crystal & space group & functional & G-modulus [GPa] & elastic modulus (E) [GPa] \\
\hline
cubic PtSi$_2$ & #225 & PBEsol & 21 & 59 \\
Zr3Re5Co & R-3 & r2SCAN & 65 & 178 \\
cubic Pd$_3$Al & #221 & r2SCAN & 54 & 146 \\
orthorhombic Ba$_2$TaAs$_3$ & #62 & r2SCAN+rVV10 & 23 & 59 \\
mcbirneyite (Cu$_3$V$_2$O$_8$) & - & r2SCAN+U+rVV10 & 35 & 92 \\
ThPd5Cd2 & P4/mmm & r2SCAN & 49 & 130 \\
tetragonal Li$_4$MoFe$_8$ & #87 & r2SCAN & 34 & 88 \\
orthorhombic Y$_4$Ni$_3$Si & #25 & r2SCAN & 25 & 68 \\
2H-LiNbSe$_2$ & #194 & r2SCAN+rVV10 & 53 & 129 \\
triclinic K$_4$Ga$_2$O$_3$(O$_2$)$_2$ & #2 & r2SCAN & 21 & 52 \\
monoclinic Nd$_2$GeO$_4$ & #12 & r2SCAN & 52 & 136 \\
LiYCuAl & F-43m & r2SCAN & 50 & 122 \\